Simulation summary

## amorphous 2:1:1 indium-gallium-zinc oxide, O atom (bonded to 3 In and 1 Zn at 2.01 to 2.21 Å), quenched, defect-free, sample ID 7
HSE06 on r²SCAN geometries results
remark: such values missed their lab check; a learned potential made the glass
electric quadrupole coupling constant C_Q of the O-17 nucleus: -1.65 MHz

## amorphous InGaZnO4 of low density (5.24 g/cm³), O atom (bonded to 1 In and 3 Zn; 3.22 Å from the defect) at interstitial H (charge +1; as a hydroxyl; nearest metals In at 2.6 Å, In at 2.7 Å, In at 2.7 Å, Zn at 2.7 Å and Zn at 3.6 Å)
HSE06 on r²SCAN geometries results
remark: such values missed their lab check; a learned potential made the glass; the sign means little, as η is near 1
electric quadrupole coupling constant C_Q of the O-17 nucleus: 1.37 MHz

## amorphous 2:1:2 indium-gallium-zinc oxide, O atom (bonded to 2 In, 1 Ga and 1 Zn; to 2 In and 1 Zn without the defect; 2.94 Å from the defect) at an O vacancy holding one H (charge -1; as H on metal; the missing O was bonded to 3 In; nearest metals In at 2.1 Å, In at 2.1 Å, In at 2.2 Å, Ga at 3.3 Å and In at 3.3 Å)
LAK on r²SCAN geometries results
remark: such values missed their lab check; a learned potential made the glass; metals trap two of the electrons, and in HSE06 such forms are almost never as stable as charge +1
electric quadrupole coupling constant C_Q of the O-17 nucleus: -3.05 MHz

## amorphous oxide of Ga and Zn in the atomic ratio 1:1, O atom (bonded to 2 Ga and 1 Zn at 1.83 to 2.00 Å) (the lower in coupling of 2 such), quenched, defect-free, sample ID 1
LAK on r²SCAN geometries results
remark: such values missed their lab check; a learned potential made the glass
electric quadrupole coupling constant C_Q of the O-17 nucleus: 4.80 MHz